Simulation summary

| compound | space group | system | functional | remark | electronic density of states near the Fermi level (within about 0.4 eV) [states/eV per atom] |
|---|---|---|---|---|---|
| IrGa$_2$O$_6$ | Pnnm, orthorhombic | - | DFT (LDA) | - | 0.464 |
| Ag$_3$TeF$_8$ | C222, orthorhombic | - | DFT-r2SCAN | - | 0.463 |
| Ga$_6$PSb$_5$ | Pmmm, orthorhombic | on the lattice of In6PSb5 | WC | doubtful: the cells may differ in a second way, such as a distortion that only some of them made, so their differences needn't come from the stated change | 0.469 |
| Pd$_3$Au$_2$Al | Cmmm, orthorhombic | - | DFT-r2SCAN | - | 0.276 |